Calculated properties

Within HSE06, Ti replacing Ta in HfTa2Nb3N6 [P-6m2, #187] (1 in 8) is found to have a density of states within about 0.4 eV of the Fermi level of 0.158 states/eV per atom.
Within PET-OMat-S+D3(BJ) (machine-learned potential), Sr3SSe2 [P-3m1, #164] is found to have a bulk modulus of 46 GPa.
Neutral antisite Al on the Pt sublattice (next to 8 Al and 2 Ir) in IrPt2CuAl8 [C222, #21] (36-atom cell, from the pure elements) was studied in PBEsol, where its defect formation energy equals 1.47 eV.
Within LDA, a two-dimensional structure of GeTiSe3 [R-3, #148] (1 layer) is found to have a work function of 4.93 eV.